Simulation summary

intermetallic IrAg2Cu3 in P2/m, monoclinic
functional: PBEsol+SOC
remark: doubtful: it includes the strain energy of another functional's geometry
heat of formation: 0.17 eV per atom

ordered Hf1.5Zr0.5N2Se in Cm, monoclinic
functional: PET-OMat-S (machine-learned potential)
heat of formation: -1.70 eV per atom

hafnium niobium vanadium nitride Hf2NbVN2 in Pm, monoclinic
functional: hybrid DFT (HSE06)
remark: doubtful: it includes the strain energy of another functional's geometry
heat of formation: -1.10 eV per atom

ordered ZrW0.5Mo0.5 in P4mm, tetragonal
functional: DFT (LDA)
heat of formation: 0.01 eV per atom

intermetallic YTi3 in Cmcm, orthorhombic
functional: r2SCAN+SOC
heat of formation: 0.23 eV per atom

Mo2Rh in I4/mmm
functional: hybrid DFT (HSE06)
remark: doubtful: it includes the strain energy of another functional's geometry
heat of formation: -0.07 eV per atom

lead mercury tin sulfide Pb2HgSnS4 in Pmm2, orthorhombic
functional: hybrid DFT (HSE06)
heat of formation: -0.36 eV per atom

magnesium copper arsenide MgCuAs in P63/mmc, hexagonal
functional: PET-OMAD-S (machine-learned potential)
heat of formation: -0.31 eV per atom

gold cadmium tin telluride Au2CdSnTe4 in I-42m, tetragonal
functional: PET-MAD-S 1.6 (machine-learned potential)
heat of formation: -0.21 eV per atom

Ge2N2O in Cmc21, orthorhombic
functional: DFT (PBEsol)
heat of formation: -0.65 eV per atom

barium selenide BaSe3 in Cmcm, orthorhombic
functional: r2SCAN+D3(BJ)-ATM+SOC
remark: doubtful: it includes the strain energy of another functional's geometry
heat of formation: -1.18 eV per atom

Al3PAs2 in Imm2, orthorhombic
functional: PET-OMat-S (machine-learned potential)
heat of formation: -0.53 eV per atom

CuSc2InN in P4/mmm
functional: N12
heat of formation: -0.64 eV per atom

intermetallic Al2AuZn3 in R-3m, rhombohedral
functional: LAK
remark: doubtful: it includes the strain energy of another functional's geometry
heat of formation: 0.13 eV per atom

Tl2NbIO6 in R3m, rhombohedral
functional: DFT (r2SCAN)
heat of formation: -1.35 eV per atom

LaMn2GeSi in I4mm, tetragonal
functional: DFT (PBEsol)
heat of formation: -0.52 eV per atom

SbScSeSTe in Cm
functional: rVV10
heat of formation: -0.94 eV per atom

SbAs2P9 in P1, triclinic
functional: rVV10
heat of formation: 0.09 eV per atom

BaRh2Sb2 in I4/mmm
functional: hybrid DFT (HSE06)
heat of formation: -0.85 eV per atom

HfTi2S6 in P-31m
functional: optPBE-vdW
heat of formation: -1.56 eV per atom

VZr2S3Se3 in P3m1, trigonal
functional: DFT (LDA)
remark: doubtful: it includes the strain energy of another functional's geometry
heat of formation: -1.21 eV per atom

barium calcium bromide BaCa2Br6 in P-31m, trigonal
functional: DFT (LDA)
heat of formation: -2.39 eV per atom

intermetallic Ag6Zn in C2/m, monoclinic
functional: SG4
heat of formation: -0.02 eV per atom

HfPtS3Se in Cm
functional: r2SCAN+D3(BJ)
heat of formation: -1.18 eV per atom

intermetallic Ba2ZnAl in P4/mmm, tetragonal
functional: DFT (PBEsol)
heat of formation: -0.09 eV per atom

LaAu4In in F-43m
functional: MACE-MPA-0 (machine-learned potential)
heat of formation: -0.49 eV per atom

cesium scandium cadmium bromide CsScCdBr6 in P312, trigonal
functional: GAM
remark: doubtful: it includes the strain energy of another functional's geometry
heat of formation: -1.46 eV per atom

Mo2WAl9 in Fmmm
functional: DFT (r2SCAN)
heat of formation: -0.25 eV per atom

Cu2HgSiS2Se2 in Fmm2, orthorhombic
functional: PET-OMAD-S (machine-learned potential)
heat of formation: -0.36 eV per atom

MgBe3Se3Te in Pmm2, orthorhombic
functional: DFT (r2SCAN)
heat of formation: -0.89 eV per atom

ordered Mg0.25Hg0.75Se0.25Te0.75 in R3m, rhombohedral
functional: PET-MAD-S 1.6 (machine-learned potential)
heat of formation: -0.48 eV per atom

potassium gallium silicide KGaSi in P-6m2, hexagonal
functional: hybrid DFT (HSE06)
remark: doubtful: it includes the strain energy of another functional's geometry
heat of formation: -0.12 eV per atom